MnPRb (P4/nmm), (101)-oriented surface, d<sub>slab</sub> = 14.5 Å by PBEsol -> magnetization M 0.65 μB per atom
ordered LaPd<sub>2</sub>In<sub>0.5</sub>Al<sub>1.5</sub> (C222), neutral Al antisite on the La site (Al<sub>La</sub>), 30-atom supercell, referenced to the pure elements by HSE06 (remark: doubtful: it includes the strain energy of another functional's geometry) -> formation energy 2.74 eV
As<sub>5</sub>BGa<sub>2</sub>In<sub>2</sub> (I-4m2) by PET-MAD-S 1.6+D3(BJ) (machine-learned potential) -> modulus of rigidity (Hill average) 37.74 GPa, polycrystalline Young's modulus (Hill) 96.24 GPa, second-order elastic constant C<sub>11</sub> 124.6 GPa, second-order elastic constant C<sub>12</sub> 32.45 GPa, second-order elastic constant C<sub>13</sub> 52.19 GPa, second-order elastic constant C<sub>33</sub> 119.5 GPa
HfSe<sub>6</sub>TaZr (P3m1), Nb atom occupying a Ta lattice site (Nb<sub>Ta</sub>), 1 out of 4 by rVV10 -> average DOS within approximately ±0.4 eV of the Fermi level 0.315 states/eV per atom